{"formula": "AlCa2Ga4Zn3", "sg": "#115", "case": "Cd replacing Al, 1 in every 4 substituted", "xc": "r2SCAN", "remark": "doubtful: two programs disagree under PBEsol", "lattice constant c [Å]": 11.16}
{"formula": "Cs2KTiF6", "sg": "Fm-3m", "xc": "PBEsol+DMFT", "largest lasting moment of a d shell in the paramagnet [μB]": 0.973, "largest instantaneous moment of a d shell [μB]": 1.206}
{"formula": "(100) ordered Cd0.4Hg0.4Zn0.2Te surface", "sg": "#119", "case": "6.8 Å slab", "xc": "r2SCAN+D3(BJ)-ATM", "ionization potential [eV]": 5.15}
{"formula": "Al2Cu3Ti5", "sg": "#156", "case": "neutral vacant Cu site (site 1 of 3), 40 atoms/cell", "xc": "r2SCAN", "density of states within about 0.4 eV of the Fermi level [states/eV per atom]": 0.793}
{"formula": "(001) O4SiSr2 surface", "sg": "#70", "case": "6.4 Å slab", "xc": "PBEsol+D3(BJ)", "ionization potential [eV]": 5.53}
{"formula": "Co3CuAl2", "sg": "P4mm", "case": "(110) surface, 3.9 Å film", "xc": "r2SCAN+rVV10", "remark": "doubtful: it includes the strain energy of another functional's geometry", "surface energy [J/m²]": 1.95}
{"formula": "Cd2Pb2Se5Sn", "sg": "#166", "xc": "SCAN", "calculated band gap [eV]": 0.54}
{"formula": "Li7O6Ta", "sg": "#146", "xc": "HISS", "calculated widest gap near the Fermi level [eV]": 6.972, "calculated gap between filled and empty levels [eV]": 6.972}
{"formula": "tetragonal C2Y", "sg": "#139", "case": "S replacing C, x_S = 6.25%", "xc": "r2SCAN+SOC", "density of states within about 0.4 eV of the Fermi level [states/eV per atom]": 0.236}
{"formula": "(111) L12 Fe3Ni surface", "case": "8.0 Å slab", "xc": "PBEsol", "work function [eV]": 5.10}
{"formula": "(001) CrMo8W2 surface", "sg": "#12", "case": "13.4 Å slab", "xc": "HSE06", "remark": "doubtful: it includes the strain energy of another functional's geometry", "surface energy [J/m²]": 3.90}
{"formula": "rock-salt BiLu", "sg": "#225", "case": "Si replacing Bi, x_Si = 25%", "xc": "PBEsol", "density of states within about 0.4 eV of the Fermi level [states/eV per atom]": 0.362}
{"formula": "YbPdPb", "sg": "P-62m", "case": "Zr substituting for Yb, 1 in 9", "xc": "r2SCAN", "remark": "doubtful", "substitution energy [eV]": 0.80}
{"formula": "Cu2Ta", "sg": "#191", "xc": "EAM (force field)", "elastic constant C44 [GPa]": 35.53, "Poisson's ratio (Hill average)": 0.331, "longitudinal speed of sound in a polycrystal [km/s]": 4.088, "transverse speed of sound in a polycrystal [km/s]": 2.057, "elastic Debye temperature [K]": 286.9}
{"formula": "(110) PuRu surface", "sg": "#221", "case": "11.7 Å slab", "xc": "r2SCAN", "remark": "doubtful", "density of states within about 0.2 eV of the Fermi level [states/eV per atom]": 1.510, "spin polarisation near the Fermi level [%]": 58.47, "largest spin moment on one atom [μB]": 5.303}
{"formula": "(110) Mo3Nb2Ta surface", "sg": "#123", "case": "4.5 Å slab", "xc": "r2SCAN+SOC", "work function [eV]": 4.49}
{"formula": "GeHfRh", "sg": "#157", "case": "neutral vacant Ge site (next to 3 Hf and 6 Rh), 27-atom supercell, referenced to the pure elements", "xc": "MACE-MPA-0 (machine-learned potential)", "formation energy [eV]": 1.50}
{"formula": "AgBSe2", "case": "sheet", "xc": "HSE06", "ionization potential [eV]": 6.14}
{"formula": "AlAu2Hf3", "sg": "#227", "xc": "PBEsol", "formation energy [eV per atom]": -0.46}
{"formula": "Au5In3", "sg": "#63", "case": "neutral vacant In site (9-fold site), 32 atoms/cell", "xc": "HSE06", "density of states within about 0.4 eV of the Fermi level [states/eV per atom]": 0.295}
{"formula": "ordered MgBr0.5I1.5", "sg": "#6", "case": "atomically thin sheet, 2L", "xc": "r2SCAN+rVV10", "electron affinity [eV]": 2.43}
{"formula": "(100) NbPd7 surface", "sg": "#139", "case": "3.9 Å slab", "xc": "r2SCAN", "density of states within about 0.2 eV of the Fermi level [states/eV per atom]": 0.585}
{"formula": "In3Pt2", "case": "slab cut parallel to the (0001) plane, ca. 11 Å thick, outermost indium exchanged for gallium", "xc": "r2SCAN", "density of states within about 0.2 eV of the Fermi level [states/eV per atom]": 0.297}
{"formula": "CaBi2SnO6", "sg": "R3", "case": "N substituting for O (4-fold site), 1 in 18", "xc": "DD-r2SCANH", "net spin moment of the cell [μB]": 1, "largest spin moment on one atom [μB]": 0.546}
{"formula": "LiTl2GaF6", "sg": "P-3m1", "case": "neutral Ga-on-Tl antisite, 30-atom cell, from the pure elements", "xc": "PBEsol", "formation energy [eV]": 0.69}
{"formula": "Mg4Sr3Y", "sg": "#123", "case": "neutral Mg antisite on the Sr site (next to 8 Mg, 5 Sr and 1 Y), 32-atom supercell, referenced to the pure elements", "xc": "HSE06", "remark": "doubtful: it includes the strain energy of another functional's geometry", "formation energy [eV]": 0.40}
{"formula": "(001) ordered PbS0.2Se0.4Te0.4 surface", "sg": "#71", "case": "11.0 Å slab", "xc": "r2SCAN", "ionization potential [eV]": 4.34}
{"formula": "(100) AlIn2NP2 surface", "sg": "#44", "case": "9.4 Å slab", "xc": "PBEsol", "ionization potential [eV]": 5.09}
{"formula": "Al5CuRh6", "sg": "#12", "case": "neutral Cu antisite on the Rh site (next to 6 Al and 2 Cu), 36 atoms/cell", "xc": "MS1", "density of states within about 0.4 eV of the Fermi level [states/eV per atom]": 0.221}
{"formula": "Al5Ca2SnSr3", "sg": "#187", "case": "Cd replacing Ca, x_Cd = 16.7%", "xc": "r2SCAN", "lattice constant a [Å]": 5.687, "lattice constant c [Å]": 10.83, "mean distance from the doped site to its 16 nearest neighbours [Å]": 3.758, "change in volume per atom [%]": -0.282}
{"formula": "(100) AuHfTa surface", "sg": "#129", "case": "5.1 Å slab", "xc": "r2SCAN+SOC", "work function [eV]": 3.85}
{"formula": "CaGeHfO5", "sg": "#15", "case": "F replacing O (site 1 of 3), 1 in every 20 substituted", "xc": "HSE06", "calculated widest gap near the Fermi level [eV]": 5.346, "calculated gap between filled and empty levels [eV]": 0.000}